## polar orthorhombic (Pca21) HfO2 with Ga on 12.5% of the cation sites and Ta on 12.5% of the cation sites, stress-free, one quasi-random Hf24Ga4Ta4O64 cell, lowest unconstrained path found for polarization reversal in 32 formula units
HSE06 on r²SCAN+rVV10 geometries results
remark: not checked against measurements; the saddle is unconfirmed
ferroelectric switching barrier: 4.5 meV per formula unit

## polar o-ZrO$_2$ with 9.38% of the cations replaced by Ce, fully relaxed, one Zr$_{29}$Ce$_3$O$_{64}$ SQS, uniform shift-across (SA) switching path through Pbcm, O passing through the cation planes
LDA results
remark: not checked against measurements
ferroelectric switching barrier: 131.8 meV per formula unit
energy of the switched state referenced to the as-built state, dopants staying on the same sites: -0.2 meV per formula unit
half of the polarisation reversal 2P_s along the c-axis: 70.2 μC/cm²

## B4-type AlN with 25% of its cation sites occupied by Y, columnar dopant ordering along the c axis, mechanically free, Al$_{36}$Y$_{12}$N$_{48}$ cell, lowest of the unconstrained pathways found for reversing the polarization of 48 formula units
LDA results
remark: not checked against measurements
ferroelectric switching barrier: 79.2 meV per formula unit

## polar o-HfO$_2$ with 6.25% of the cations replaced by Ti, (111) film, 0% biaxial strain, Hf$_{30}$Ti$_2$O$_{64}$ SQS cell, homogeneous polarization switching via the tetragonal phase
LDA results
remark: not checked against measurements; the tetragonal structure is distorted
ferroelectric switching barrier: 79.7 meV per formula unit
energy of the switched state referenced to the as-built state, dopants staying on the same sites: 1.9 meV per formula unit
half of the polarisation reversal 2P_s along the c-axis: 57.6 μC/cm²

## polar orthorhombic (Pca21) HfO$_2$ with Al on 6.25% of the cation sites and compensating vacancies on 1.56% of the O sites, (001) film under +1% biaxial strain, one quasirandom Hf$_{30}$Al$_2$O$_{63}$ supercell, lowest of the unconstrained polarization-reversal paths found, 32 f.u. reversed
HSE06 on r²SCAN+rVV10 geometries results
remark: not checked against measurements
ferroelectric switching barrier: 37.0 meV per formula unit

## wurtzite Al0.75Sc0.25N with La on 16.7% of the cation sites, (0001) film at +2% biaxial strain, one quasi-random Al28Sc12La8N48 cell, lowest unconstrained path found for polarization reversal in 48 formula units
LDA results
remark: not checked against measurements
ferroelectric switching barrier: 23.5 meV per formula unit

## wurtzite AlN with Y on 16.7% of the cation sites, (0001) film at -1% biaxial strain, one quasi-random Al40Y8N48 cell, lowest unconstrained path found for polarization reversal in 48 formula units
LDA results
remark: not checked against measurements
ferroelectric switching barrier: 64.4 meV per formula unit

## V- and N-doped o-HfO$_2$ (Pca2₁), V on 12.5% of cation sites and N on 6.25% of anion sites, cell relaxed to zero stress, single Hf$_{28}$V$_4$O$_{60}$N$_4$ SQS, lowest-energy polarization inversion path found with no imposed uniformity, 32 f.u.
GGA-PBEsol results
remark: not checked against measurements
ferroelectric switching barrier: 54.2 meV per formula unit